{"formula": "Sr2ScSbO6", "sg": "I4/m, No. 87", "case": "(110) in-plane biaxial strain of +0.8%", "xc": "DFT-HSE06", "theoretical band gap [eV]": 5.5}